Simulation summary

KInRuH6 (space group P312) was studied in HSE06 hybrid DFT, where its computed direct band gap equals 3.331 eV, its arithmetic mean of the Voigt and Reuss shear moduli equals 17.02 GPa, its Young's modulus (Voigt–Reuss–Hill average) equals 44.97 GPa, its C11 equals 110.4 GPa, its C12 equals 54.33 GPa and its C13 equals 12.17 GPa. Mo3Ru2Cu intermetallic (space group P4/mmm) was studied in PET-MAD-S 1.6 (machine-learned potential), where its volume equals 14.3 Å³ per atom. Within r2SCAN meta-GGA, ZrTiMo2Si2 (space group P4mm) is found to have a mean density of states in a window of roughly ±0.2 eV centred on E_F of 0.600 states/eV per atom. Within MACE-MPA-0 (machine-learned potential), Hf5Cu intermetallic (space group P4/mmm) is found to have a C44 of 62.10 GPa, a polycrystalline Poisson's ratio ν (Hill average) of 0.324, a longitudinal acoustic velocity (polycrystalline average) of 3.659 km/s, a polycrystalline transverse sound velocity of 1.867 km/s and a θ_D^el of 227.4 K. Within GGA-PBEsol, rubidium copper sulfide (RbCuS) (space group I4/mmm) is found to have a C44 of -2.54 GPa. MnFePt2 intermetallic (space group I-4m2) was studied in HSE06 hybrid DFT, where its lowest Γ-point phonon frequency excluding acoustic modes (imaginary reported as negative) equals 109.2 1/cm. SrTiO3 (STO) (space group P21/m) (+3% uniaxial deformation along [001]) was studied in HSE06 hybrid DFT, where its computed direct band gap equals 5.857 eV. Experimentally, unstrained SrTiO3 (cubic perovskite) has a smallest direct gap of 3.75 eV (Γ-Γ). Within SevenNet-l3i5 (machine-learned potential), WGe2 (tungsten digermanide) (space group I4/mmm) (-1% biaxial strain parallel to (001)) (remark: without LO-TO splitting) is found to have a top zone-centre optical mode of 266 1/cm. 1T-hafnium diselenide (+1.6% uniaxial deformation along [1-100]) was studied in HSE06+D3, where its mean lateral strain ε_lat equals -0.278 %. ordered Sn0.5Ge0.5Se0.5Te0.5 (space group P4mm) was studied in MACE-MPA-0 (machine-learned potential), where its lowest Γ-point phonon frequency excluding acoustic modes (imaginary reported as negative) equals -25.92 1/cm. Within vdW-DF3-opt2, B2NP (space group P-4m2) is found to have a computed direct band gap of 0.516 eV. Li2HgGeS2Te2 (space group C2) was studied in GGA-PBEsol, where its formation energy per atom equals -0.58 eV atom⁻¹.